Calculated properties

[GGA-PBEsol] YCaS2, (110) thin film, about 11 Å thick ({100} on the underlying cubic axes): N(E) within ~0.2 eV of EF = 0.281 states/eV per atom
[optPBE-vdW] UBN(100) surface in Cmcm, 5.3 Å film: N(E) within ~0.2 eV of EF = 1.697 states/eV per atom
[HSEsol] Ga2Sc6N in Fm-3m: N(E) within ~0.2 eV of EF = 0.755 states/eV per atom
[GGA-PBEsol] Zr6PdSe2, (10-10) film, about 13 Å thick (on the ordered crystal's own axes), with Hf for the outermost Zr: N(E) within ~0.2 eV of EF = 0.941 states/eV per atom